Calculated properties

| crystal | symmetry | theory | result |
|---|---|---|---|
| Ba₂Ga | I4/mmm | GGA-PBEsol | elastic tensor component C13 8.43 GPa; elastic tensor component C33 18.85 GPa; elastic tensor component C44 10.14 GPa; Drude plasma energy ħω_p averaged over directions 3.558 eV; unscreened plasma energy in the basal plane 4.055 eV; mean ρ0 × λ over crystal directions 22.05 10⁻¹⁶ Ω m² |
| CsKPdH₂ | I4mm | GGA-PBEsol | elastic tensor component C13 10.06 GPa; elastic tensor component C33 10.77 GPa; elastic tensor component C44 3.06 GPa; Poisson's ratio from the Hill-averaged bulk and shear moduli 0.316; longitudinal acoustic velocity (polycrystalline average) 2.232 km s⁻¹; isotropic aggregate VS 1.158 km s⁻¹ |
| MgNi₂Al | P4/mmm | GGA-PBEsol | elastic tensor component C13 109.7 GPa; elastic tensor component C33 137.5 GPa; elastic tensor component C44 99.23 GPa; Poisson's ratio from the Hill-averaged bulk and shear moduli 0.308; longitudinal acoustic velocity (polycrystalline average) 5.928 km s⁻¹; isotropic aggregate VS 3.119 km s⁻¹ |
| LaInGa | P3m1 | HSE | elastic tensor component C13 33.65 GPa; elastic tensor component C33 77.45 GPa; elastic tensor component C44 48.73 GPa; Poisson's ratio from the Hill-averaged bulk and shear moduli 0.198; longitudinal acoustic velocity (polycrystalline average) 4.256 km s⁻¹; isotropic aggregate VS 2.610 km s⁻¹ |